In4Al2PSb5 (P3m1), -3% biaxial strain in the (0001) plane / r2SCAN+SOC / strain energy Es: 19.73 meV/atom / mean in-plane normal stress in the tension-positive convention: -3.469 GPa
ZrTiS4 (P-3m1), -1.5% biaxial strain in the (0001) plane / r2SCAN+D3(BJ) / strain energy Es: 5.646 meV/atom / mean in-plane normal stress in the tension-positive convention: -2.773 GPa
kesterite Cu2ZnGeTe4, +1% biaxial strain in the (110) plane / PBEsol / strain energy Es: 1.635 meV/atom / mean in-plane normal stress in the tension-positive convention: 0.997 GPa
FrBe2BO3F2 (R32), +2% biaxial strain in the (0001) plane, other dimensions held / r2SCAN / strain energy Es: 8.506 meV/atom / mean in-plane normal stress in the tension-positive convention: 4.632 GPa
TlCdRhCl6 (P312), -0.5% biaxial strain in the (10-10) plane / r2SCAN / strain energy Es: 0.135 meV/atom / mean in-plane normal stress in the tension-positive convention: -0.149 GPa
ZnIn2TiO6 (R3), -1.5% uniaxial strain along [0001] / vdW-DF-cx / strain energy Es: 1.363 meV/atom / longitudinal stress in uniaxial tension (+) or compression (−): -2.225 GPa
2H-indium(III) arsenide, -4.5% biaxial strain in the (0001) plane, other dimensions held / BEEF-vdW / strain energy Es: 47.89 meV/atom / mean in-plane normal stress in the tension-positive convention: -6.224 GPa
Sc2InN3 (Immm), +1.6% biaxial strain in the (010) plane, other dimensions held / PBEsol / strain energy Es: 7.928 meV/atom / mean in-plane normal stress in the tension-positive convention: 6.804 GPa